DFT results

GaSb/Cd0.625Mg0.375S0.1875Se0.8125 on GaSb(110); HSE06 + SOC; hole barrier from the first layer into the second: 1.83 eV; calculated first layer's gap: 0.593 eV; calculated second layer's gap: 2.03 eV
β-Al0.25Ga1.75O3/β-Al0.75In0.25GaO3 on β-Al0.75Ga1.25O3(001); a dielectric-dependent hybrid + SOC (remark: this method failed a lab check: barrier for holes); hole barrier from the first layer into the second: 0.00131 eV
junction between Sr<sub>0.5</sub>Pb<sub>0.5</sub>ZrO<sub>3</sub> and potassium niobate (substrate: PrScO<sub>3</sub>(001)); a dielectric-dependent hybrid + SOC; hole barrier from the first layer into the second: 0.844 eV; calculated first layer's gap: 4.13 eV; calculated second layer's gap: 2.82 eV
β-Al0.75In0.25GaO3/β-Al1.5In0.25Ga0.25O3 on β-Al0.75In0.25GaO3(010); a dielectric-dependent hybrid + SOC (remark: this method failed a lab check: barrier for holes); hole barrier from the first layer into the second: 0.180 eV
GaSb/In0.3125Ga0.6875As0.3125Sb0.6875 on GaSb(001); HSE06 + SOC; hole barrier from the first layer into the second: 0.0988 eV; calculated first layer's gap: 0.589 eV
Hg0.25Mg0.75S0.875Se0.125/In0.375Ga0.625P0.375Sb0.625 on InP(110); HSE06 + SOC; hole barrier from the first layer into the second: -1.94 eV; calculated first layer's gap: 2.49 eV
β-In0.25Ga1.75O3/β-Al0.75In0.25GaO3 on β-In0.25Ga1.75O3(001); a dielectric-dependent hybrid + SOC (remark: this method failed a lab check: barrier for holes); hole barrier from the first layer into the second: 0.0213 eV
junction between indium arsenide and Cd<sub>0.75</sub>Mg<sub>0.25</sub>Se (substrate: InAs(110)); HSE06 + SOC; hole barrier from the first layer into the second: 1.01 eV; calculated first layer's gap: 0.300 eV; calculated second layer's gap: 1.84 eV
junction between β-In<sub>0.25</sub>Ga<sub>1.75</sub>O<sub>3</sub> and β-Al<sub>0.25</sub>In<sub>0.25</sub>Ga<sub>1.5</sub>O<sub>3</sub> (substrate: β-Al<sub>0.25</sub>Ga<sub>1.75</sub>O<sub>3</sub>(001)); a dielectric-dependent hybrid + SOC (remark: this method failed a lab check: barrier for holes); hole barrier from the first layer into the second: 0.0133 eV
junction between GaAs<sub>0.9375</sub>P<sub>0.0625</sub> and germanium (substrate: Ge(110)); HSE06 + SOC; hole barrier from the first layer into the second: -0.603 eV; calculated first layer's gap: 1.35 eV; calculated second layer's gap: 0.716 eV
junction between Al<sub>0.125</sub>Ga<sub>0.875</sub>N and Al<sub>0.75</sub>Ga<sub>0.25</sub>N (substrate: AlN(0001)); HSE06 + SOC (remark: this method failed a lab check: barrier for holes); hole barrier from the first layer into the second: 0.645 eV
junction between Si<sub>0.09375</sub>Ge<sub>0.90625</sub> and Cd<sub>0.25</sub>Mg<sub>0.75</sub>S (substrate: GaAs(110)); HSE06 + SOC; hole barrier from the first layer into the second: 2.88 eV; calculated first layer's gap: 0.745 eV; calculated second layer's gap: 3.71 eV